DFT results

When CaAlTcO6 (F-43m) is calculated with r2SCAN, of the electrons alone, at long wavelengths, the RI is 2.616 and the refractive index anisotropy (Δn) is 0.000.
When YPd2B2C (I4/mmm) is calculated with PBE, the enthalpy of formation is -0.50 eV per atom.
When Pb3GeS4 (R3m) is calculated with HSE06, the theoretical smallest direct band-gap energy E_g,dir is 0.69 eV, the volumetric mass density is 6.55 g/cc and the E_compound − E_competing phases is 35 meV per atom.
When GeO(SO4) (C2/c) (element: O) is calculated with r2SCAN, the avg. screening shift (O 1s) is 2.66 eV.
When rock-salt CaTe (Fm-3m) is calculated with HSE06, the magnetic moment is 0.00 μ_B/atom.
When K3Au3As2 (R-3m) is calculated with an optimally tuned hybrid (PBE-based), the tuned fraction of short-range exact exchange is 24.1 % and the spread Ω of the Wannier function used in the optimal tuning is 3.91 Å².
When Ba2Cd2As3 (C2/m) is calculated with r2SCAN+rVV10, the theoretical bandgap is 0.33 eV.
We ran HSE06 on ordered K2Hf0.5Ti0.5O3 (Cm) and found that its theoretical bandgap is 5.40 eV.